Q: What does binary-encounter-Bethe (BEB) theory on Hartree-Fock orbitals with an ωB97M-V threshold give for gaseous Pt(C2H4)(CO)3 (name: tricarbonyl(ethylene)platinum) (remark: not checked against measurements; Hartree-Fock's electronic state may differ from DFT's)?
A: The peak electron-impact total ionization cross section (TICS) is 18.2 Å² and the energy of the electron-impact ionisation cross-section maximum is 86 eV.

Q: What does binary-encounter-Bethe (BEB) theory on Hartree-Fock orbitals with an ωB97M-V threshold give for gaseous TaCl4(dmp) (name: tetrachloro(3-dimethylaminopropyl)tantalum) (remark: not checked against measurements; Hartree-Fock's electronic state may differ from DFT's)?
A: The peak electron-impact total ionization cross section (TICS) is 30.3 Å² and the energy of the electron-impact ionisation cross-section maximum is 75 eV.

Q: What does binary-encounter-Bethe (BEB) theory on Hartree-Fock orbitals with an ωB97M-V threshold give for gaseous SiMe2(NC4H8) (name: dimethyl(pyrrolidino)silicon) (remark: not checked against measurements)?
A: The peak electron-impact total ionization cross section (TICS) is 21.3 Å² and the energy of the electron-impact ionisation cross-section maximum is 72 eV.

Task: estimate the binary-encounter-Bethe (BEB) theory on Hartree-Fock orbitals with an ωB97M-V threshold result for gaseous GaMe(OAc) (name: (acetato)(methyl)gallium) (remark: not checked against measurements).
Answer: peak electron-impact total ionization cross section (TICS) 12.5 Å² and energy of the electron-impact ionisation cross-section maximum 84 eV

Task: estimate the binary-encounter-Bethe (BEB) theory on Hartree-Fock orbitals with an ωB97M-V threshold result for gaseous Ir(CO)4 (name: tetracarbonyliridium) (remark: not checked against measurements; Hartree-Fock's electronic state may differ from DFT's).
Answer: peak electron-impact total ionization cross section (TICS) 14.9 Å² and energy of the electron-impact ionisation cross-section maximum 92 eV

Task: estimate the binary-encounter-Bethe (BEB) theory on Hartree-Fock orbitals with an ωB97M-V threshold result for gaseous HfPhCl3 (name: trichloro(phenyl)hafnium) (remark: not checked against measurements; Hartree-Fock's electronic state may differ from DFT's).
Answer: peak electron-impact total ionization cross section (TICS) 24.5 Å² and energy of the electron-impact ionisation cross-section maximum 73 eV

Q: What does binary-encounter-Bethe (BEB) theory on Hartree-Fock orbitals with an ωB97M-V threshold give for gaseous P2 (name: diphosphorus) (remark: not checked against measurements)?
A: The peak electron-impact total ionization cross section (TICS) is 7.46 Å² and the energy of the electron-impact ionisation cross-section maximum is 54 eV.

Q: What does binary-encounter-Bethe (BEB) theory on Hartree-Fock orbitals with an ωB97M-V threshold give for gaseous AsH2(SH) (name: (sulfanyl)arsine) (remark: not checked against measurements)?
A: The peak electron-impact total ionization cross section (TICS) is 9.11 Å² and the energy of the electron-impact ionisation cross-section maximum is 58 eV.

Q: What does binary-encounter-Bethe (BEB) theory on Hartree-Fock orbitals with an ωB97M-V threshold give for gaseous NiCl(OH) (name: chloro(hydroxo)nickel) (remark: not checked against measurements; Hartree-Fock's electronic state may differ from DFT's)?
A: The peak electron-impact total ionization cross section (TICS) is 7.70 Å² and the energy of the electron-impact ionisation cross-section maximum is 84 eV.

Task: estimate the binary-encounter-Bethe (BEB) theory on Hartree-Fock orbitals with an ωB97M-V threshold result for gaseous SiMe3(dmae) (name: (2-dimethylaminoethoxy)trimethylsilane) (remark: not checked against measurements).
Answer: peak electron-impact total ionization cross section (TICS) 25.6 Å² and energy of the electron-impact ionisation cross-section maximum 77 eV

Q: What does binary-encounter-Bethe (BEB) theory on Hartree-Fock orbitals with an ωB97M-V threshold give for gaseous BFBr (name: bromofluoroboron) (remark: not checked against measurements)?
A: The peak electron-impact total ionization cross section (TICS) is 6.36 Å² and the energy of the electron-impact ionisation cross-section maximum is 74 eV.

Q: What does binary-encounter-Bethe (BEB) theory on Hartree-Fock orbitals with an ωB97M-V threshold give for gaseous Ta(NtBu)(NMe2) (name: (tert-butylimido)(dimethylamido)tantalum) (remark: not checked against measurements; Hartree-Fock's electronic state may differ from DFT's)?
A: The peak electron-impact total ionization cross section (TICS) is 26.0 Å² and the energy of the electron-impact ionisation cross-section maximum is 71 eV.

Q: What does binary-encounter-Bethe (BEB) theory on Hartree-Fock orbitals with an ωB97M-V threshold give for gaseous BHI2 (name: diiodoborane) (remark: not checked against measurements)?
A: The peak electron-impact total ionization cross section (TICS) is 12.5 Å² and the energy of the electron-impact ionisation cross-section maximum is 56 eV.

Task: estimate the binary-encounter-Bethe (BEB) theory on Hartree-Fock orbitals with an ωB97M-V threshold result for gaseous VBr (name: vanadium monobromide) (remark: not checked against measurements; its ionization threshold is unsure; Hartree-Fock's electronic state may differ from DFT's).
Answer: peak electron-impact total ionization cross section (TICS) 8.48 Å² and energy of the electron-impact ionisation cross-section maximum 56 eV

Task: estimate the binary-encounter-Bethe (BEB) theory on Hartree-Fock orbitals with an ωB97M-V threshold result for gaseous Ni(EtCp)(OH) (name: (ethylcyclopentadienyl)(hydroxo)nickel) (remark: not checked against measurements; its ionization threshold is unsure; Hartree-Fock's electronic state may differ from DFT's).
Answer: peak electron-impact total ionization cross section (TICS) 19.2 Å² and energy of the electron-impact ionisation cross-section maximum 83 eV

Task: estimate the binary-encounter-Bethe (BEB) theory on Hartree-Fock orbitals with an ωB97M-V threshold result for gaseous Sn(hmds) (name: (bis(trimethylsilyl)amido)tin) (remark: not checked against measurements).
Answer: peak electron-impact total ionization cross section (TICS) 29.8 Å² and energy of the electron-impact ionisation cross-section maximum 68 eV